Simulation summary

Task: estimate the r2SCAN result for W7Mo (space group Im-3m).
Answer: modulus of rigidity (G) 156 GPa and modulus of elasticity in tension 401 GPa